First-principles data

Calculations on tetragonal Zr$_{2}$VAuN (#123) with DFT (PBEsol) yield a bulk modulus of 191 GPa.

Calculations on monoclinic CsK$_{5}$H$_{4}$F$_{2}$ (#12) with PET-MAD-S 1.6 (machine-learned potential) yield a G$_{VRH}$ of 12.35 GPa, a VRH-averaged elastic modulus E of 30.32 GPa, a frequency of the highest optical mode at Γ in the computed cell of 797.7 cm-1, an energy relative to the composition-weighted average of K$_{3}$H$_{2}$F and Cs$_{3}$H$_{2}$F in their Immm forms of 16.39 meV per atom, a ν$_{H}$ of 0.228 and a longitudinal wave velocity of the polycrystalline aggregate of 3.904 km s⁻¹.

Calculations on Se substituting for S in Cs3RbS2 (P-4m2) (1 in 16) with HSE06 hybrid DFT yield a ΔE$_{sub}$ of -0.19 eV.

With PET-OMat-S (machine-learned potential), we obtain for triclinic KMgSbBr$_{5}$Cl (#1) a formation enthalpy of -1.38 eV per atom.

Calculations on Br substituting for S (site 1 of 2) in Cd2SSe (P-1) (1 in 9) with SevenNet-0 (machine-learned potential) (remark: doubtful) yield a ΔE$_{sub}$ of -0.42 eV.

Calculations on monoclinic NbMoCr$_{3}$C$_{2}$ (#8) with r2SCAN meta-GGA yield a bulk modulus of 300 GPa.

With r2SCAN meta-GGA, we obtain for rhombohedral BaAuO$_{2}$(11$\bar{2}$0) (#166) (6.3 Å thick film) a surface formation energy of 0.43 J m⁻².

Calculations on a film with its surfaces parallel to the (010) planes of ScZrZn$_{3}$ (~13 Å thick, indexed on the ordered crystal's axes, outermost Sc replaced by Lu) with HSE06 hybrid DFT yield a WF of 2.83 eV.